In2BPSb2 in I-4m2 by LDA => density of electronic states g(E) within roughly 0.2 eV on either side of the Fermi level 0.092 states/eV per atom
HfZrNbTe6 in P3m1 by rev-vdW-DF2 => density of electronic states g(E) within roughly 0.2 eV on either side of the Fermi level 0.478 states/eV per atom
Y3Co2Ga in P4/mmm, -2.25% biaxial strain in the (001) plane, other dimensions held by r2SCAN+rVV10 => density of electronic states g(E) within roughly 0.2 eV on either side of the Fermi level 0.483 states/eV per atom, spin polarisation in the vicinity of the Fermi level -3.86 %, maximum local spin moment 1.442 μ_B
B2 PdCu, 4 GPa by LDA => density of electronic states g(E) within roughly 0.2 eV on either side of the Fermi level 0.964 states/eV per atom, avg. Fermi velocity vF 3.182 10⁵ m/s
InGaTe in P3m1, uniaxial [0001] strain of +2% by vdW-DF3-opt2 => density of electronic states g(E) within roughly 0.2 eV on either side of the Fermi level 0.288 states/eV per atom, avg. Fermi velocity vF 7.630 10⁵ m/s
CaLaIr2 in Fm-3m by WC => density of electronic states g(E) within roughly 0.2 eV on either side of the Fermi level 0.544 states/eV per atom, avg. Fermi velocity vF 6.308 10⁵ m/s
FeRh3Al2 in P4/mmm, +3% uniaxial strain along [100], other dimensions held by HISS => density of electronic states g(E) within roughly 0.2 eV on either side of the Fermi level 0.183 states/eV per atom, spin polarisation in the vicinity of the Fermi level -34.31 %, maximum local spin moment 3.566 μ_B, strain-induced change in total energy 8.144 meV/atom, uniaxial stress (+ tensile, − compressive) 10.20 GPa
Mg4ZrAg in P4/mmm by r²SCAN => density of electronic states g(E) within roughly 0.2 eV on either side of the Fermi level 0.501 states/eV per atom
TiCo2Al2 in I4/mmm, at 2 GPa by r²SCAN => density of electronic states g(E) within roughly 0.2 eV on either side of the Fermi level 0.695 states/eV per atom, spin polarisation in the vicinity of the Fermi level -47.06 %, maximum local spin moment 1.693 μ_B
Ba2RuAlO6 in Fm-3m by optB88-vdW (remark: not the ground state) => density of electronic states g(E) within roughly 0.2 eV on either side of the Fermi level 0.294 states/eV per atom, spin polarisation in the vicinity of the Fermi level 33.32 %, maximum local spin moment 1.473 μ_B
LaPt4Zn in F-43m by HISS => density of electronic states g(E) within roughly 0.2 eV on either side of the Fermi level 0.276 states/eV per atom
TaMnRu2 in P4/mmm by optB88-vdW+SOC => density of electronic states g(E) within roughly 0.2 eV on either side of the Fermi level 0.545 states/eV per atom, maximum local spin moment 3.303 μ_B, largest magnitude of the atomic orbital moment μL 0.036 μ_B
Ti3RuCN3 in P4mm, on the lattice of Ti3NbCN3 by optB88-vdW => density of electronic states g(E) within roughly 0.2 eV on either side of the Fermi level 0.464 states/eV per atom
YZn2Ga2 in I4/mmm, 1.5 GPa by AM05 => density of electronic states g(E) within roughly 0.2 eV on either side of the Fermi level 0.240 states/eV per atom
AlB2-type TiB2 in P6/mmm, -1.2% biaxial strain in the (10-10) plane by rSCAN => density of electronic states g(E) within roughly 0.2 eV on either side of the Fermi level 0.125 states/eV per atom, strain-induced change in total energy 4.585 meV/atom, average in-plane normal stress (+ tensile, − compressive) -7.771 GPa
CaIrSn in P4/nmm by LDA => density of electronic states g(E) within roughly 0.2 eV on either side of the Fermi level 0.497 states/eV per atom
CuSn in P6/mmm by r2SCAN+SOC => density of electronic states g(E) within roughly 0.2 eV on either side of the Fermi level 0.390 states/eV per atom
HgScAu2Si2 in P-6m2, +1.5% biaxial strain in the (0001) plane by r2SCAN+SOC => density of electronic states g(E) within roughly 0.2 eV on either side of the Fermi level 0.300 states/eV per atom, average in-plane normal stress (+ tensile, − compressive) 2.807 GPa
SrCr2C2 in I4/mmm, (001) in-plane biaxial strain of -1% by vdW-DF-cx => density of electronic states g(E) within roughly 0.2 eV on either side of the Fermi level 0.910 states/eV per atom, spin polarisation in the vicinity of the Fermi level -1.99 %, maximum local spin moment 0.382 μ_B, strain-induced change in total energy 1.115 meV/atom, average in-plane normal stress (+ tensile, − compressive) -1.843 GPa
ScZrAu6 in P4/mmm, in the unit cell of ScZrRh6 by PBEsol => density of electronic states g(E) within roughly 0.2 eV on either side of the Fermi level 0.837 states/eV per atom
NbV2CN2 in Amm2, in the unit cell of NbMo2CN2 by HISS+SOC => density of electronic states g(E) within roughly 0.2 eV on either side of the Fermi level 0.337 states/eV per atom
HfTiMoPt in P4mm by WC => density of electronic states g(E) within roughly 0.2 eV on either side of the Fermi level 0.708 states/eV per atom, avg. Fermi velocity vF 3.548 10⁵ m/s
WPt2Ni in I4/mmm by TPSS => density of electronic states g(E) within roughly 0.2 eV on either side of the Fermi level 0.705 states/eV per atom, avg. Fermi velocity vF 3.424 10⁵ m/s
AgTeF6 in Fm-3m, (111) in-plane biaxial strain of +2.4%, no out-of-plane cell relaxation by HISS => density of electronic states g(E) within roughly 0.2 eV on either side of the Fermi level 0.276 states/eV per atom, strain-induced change in total energy 3.565 meV/atom, average in-plane normal stress (+ tensile, − compressive) 1.051 GPa
V3Mo3Sn2 in R32 by HSE06 => density of electronic states g(E) within roughly 0.2 eV on either side of the Fermi level 0.364 states/eV per atom
PdPtSe2 in Pmmm by PBEsol => density of electronic states g(E) within roughly 0.2 eV on either side of the Fermi level 0.203 states/eV per atom, avg. Fermi velocity vF 3.071 10⁵ m/s, GH 18.14 GPa, Young's modulus E in the Hill approximation 51.45 GPa, Poisson's ratio (Hill) 0.418, isotropic aggregate VP 3.798 km/s
SrMn2P2 in P-3m1, in the unit cell of CaMn2P2 by HSE06 (remark: doubtful: it relaxed to a cell whose proportions differ from the given one's by over 8%) => density of electronic states g(E) within roughly 0.2 eV on either side of the Fermi level 0.053 states/eV per atom, spin polarisation in the vicinity of the Fermi level -23.99 %, maximum local spin moment 4.489 μ_B
ZrIr in Cmcm by r2SCAN+SOC => density of electronic states g(E) within roughly 0.2 eV on either side of the Fermi level 0.692 states/eV per atom
InSc in P4/mmm by r²SCAN => density of electronic states g(E) within roughly 0.2 eV on either side of the Fermi level 0.862 states/eV per atom, free-carrier plasma energy averaged over all directions 3.845 eV, intraband plasma frequency ωp (E ∥ ab) 3.750 eV, ħω_p,c 4.028 eV, direction-averaged resistivity scaling figure of merit (ρ0λ) 15.47 10⁻¹⁶ Ω m², bulk resistivity × MFP, basal plane 16.43 10⁻¹⁶ Ω m²
Ti3Mo3Ge2Si in P-62m, -1% uniaxial strain along [0001] by PBEsol => density of electronic states g(E) within roughly 0.2 eV on either side of the Fermi level 0.795 states/eV per atom, strain-induced change in total energy 0.972 meV/atom, uniaxial stress (+ tensile, − compressive) -2.170 GPa
Al3Ni2 in Immm, (100) in-plane biaxial strain of +1% by BEEF-vdW => density of electronic states g(E) within roughly 0.2 eV on either side of the Fermi level 0.446 states/eV per atom, strain-induced change in total energy 1.967 meV/atom, average in-plane normal stress (+ tensile, − compressive) 2.273 GPa
Zr3NiO in Cmcm, (010) in-plane biaxial strain of +0.75% by HLE17 => density of electronic states g(E) within roughly 0.2 eV on either side of the Fermi level 0.742 states/eV per atom